## K$_9$Ta$_{10}$O$_{30}$ [P-1]
r²SCAN results
density: 6.94 g/cm3
energy relative to competing phases: 28 meV atom⁻¹
cohesive energy per atom: 6.41 eV per atom
electronic density of states at the Fermi level N(E$_F$): 0.28 per eV per atom

## Ta$_3$O$_6$N [C2/m]
r2SCAN+rVV10 results
density: 7.87 g/cm3
energy relative to competing phases: 96 meV atom⁻¹
cohesive energy per atom: 7.42 eV per atom
electronic density of states at the Fermi level N(E$_F$): 0.07 per eV per atom

## Ba$_4$Fe$_4$O$_{11}$ [Amm2]
r²SCAN results
density: 5.76 g/cm3
energy relative to competing phases: 38 meV atom⁻¹
cohesive energy per atom: 5.32 eV per atom

## Na$_2$Sn$_2$Se$_3$ [I2$_1$3]
r2SCAN+rVV10 results
density: 4.67 g/cm3
energy relative to competing phases: 43 meV atom⁻¹
cohesive energy per atom: 3.26 eV per atom

## Hf$_2$N [P-3m1]
r²SCAN results
density: 13.28 g/cm3
energy relative to competing phases: -2 meV atom⁻¹
cohesive energy per atom: 7.27 eV per atom
electronic density of states at the Fermi level N(E$_F$): 0.72 per eV per atom

## Bi$_2$O$_2$Te [I4/mmm]
r2SCAN+rVV10 results
density: 9.58 g/cm3
energy relative to competing phases: -32 meV atom⁻¹
cohesive energy per atom: 3.68 eV per atom

## SbTe [P-3m1]
vdW-DF3-opt2 results
density: 6.43 g/cm3
energy relative to competing phases: 1 meV atom⁻¹
electronic density of states at the Fermi level N(E$_F$): 0.02 per eV per atom

## Y$_6$MnTe$_2$ [P-62m]
r²SCAN results
density: 5.58 g/cm3
energy relative to competing phases: 7 meV atom⁻¹
cohesive energy per atom: 4.32 eV per atom
electronic density of states at the Fermi level N(E$_F$): 0.55 per eV per atom

## Ba2NbO4 [I4/mmm]
PBEsol results
density: 6.52 g/cm3
energy relative to competing phases: 5 meV atom⁻¹
electronic density of states at the Fermi level N(E$_F$): 0.37 per eV per atom

## CuCdIn$_4$ [P4/mcc]
r2SCAN+rVV10 results
density: 8.09 g/cm3
energy relative to competing phases: 34 meV atom⁻¹
cohesive energy per atom: 2.68 eV per atom
electronic density of states at the Fermi level N(E$_F$): 0.36 per eV per atom

## Zn$_2$Sn$_2$Sb$_3$N [C2]
r2SCAN+rVV10 results
density: 6.11 g/cm3
energy relative to competing phases: 126 meV atom⁻¹
cohesive energy per atom: 2.91 eV per atom
electronic density of states at the Fermi level N(E$_F$): 0.03 per eV per atom

## Be$_2$Si$_2$As$_3$P [C2]
r²SCAN results
density: 3.73 g/cm3
energy relative to competing phases: 4 meV atom⁻¹

## Hf2Mn3Si [P63/mmc]
r²SCAN results
density: 10.11 g/cm3
energy relative to competing phases: 49 meV atom⁻¹
cohesive energy per atom: 4.92 eV per atom
electronic density of states at the Fermi level N(E$_F$): 0.65 per eV per atom

## In$_3$AlN$_4$ [Pmn2$_1$]
r²SCAN results
density: 6.30 g/cm3
energy relative to competing phases: 16 meV atom⁻¹
cohesive energy per atom: 4.21 eV per atom

## Er$_2$NiCu [Amm2]
r²SCAN results
density: 9.63 g/cm3
energy relative to competing phases: 2 meV atom⁻¹
electronic density of states at the Fermi level N(E$_F$): 0.54 per eV per atom

## Zr10Sn3Sb3 [P-62m]
r2SCAN+rVV10 results
density: 7.57 g/cm3
cohesive energy per atom: 5.65 eV per atom
electronic density of states at the Fermi level N(E$_F$): 0.608 per eV per atom